{"formula": "Li5AgS4", "sg": "No. 12", "xc": "TM", "onset of strong absorption (10 per μm) [eV]": 1.086, "reflectance at 589 nm [%]": 25.94, "refractive index at 589 nm": 1.778, "extinction coefficient at 589 nm": 1.373, "refractive index at 193 nm": 2.159, "extinction coefficient at 193 nm": 0.972}
{"formula": "Sr2Pd4As3Sb", "sg": "No. 115", "xc": "DFT-PBEsol", "formation energy [eV per atom]": -0.78}